Calculated properties

RPBE on r2SCAN geometries predicts that Ge-for-Ta substitution in amorphous TaN (sample mean, one value per site) (remark: not checked against measurements; a learned potential made the glass; the glass settled further at some sites) has a substitution energy relative to bulk Ge and bulk Ta of 2.58 eV.

transition-state theory on ωB97M-V//r2SCAN+rVV10 predicts that the reaction N-H* + HfCl4 → N-HfCl3* + HCl at a full inhibitor layer of dichlorodimethylsilane (bound by SiMe2Cl2 + H* → SiC2H6Cl* + HCl; 2.6 per nm²), less one molecule per cell, on amorphous Si3N4 film surface with NH2 and NH site densities of 4.3 and 4.3 nm⁻², respectively (lateral cell area 1.16 nm², under 10 Pa of gas) (remark: not checked against measurements; from a constrained structure, not a true saddle; its edge-sharing tetrahedra may be unusually reactive; one patch of a glass that a learned potential made; the products lie above the transition state; the slab has a lower form; with estimated vibrations) has a log10 of the net rate per site in s⁻¹ at 150 °C, ignoring competing reactions of -1.6, a log10 of the net rate per site in s⁻¹ at 250 °C, ignoring competing reactions of 1.4 and a log10 of the net rate per site in s⁻¹ at 350 °C, ignoring competing reactions of 3.1.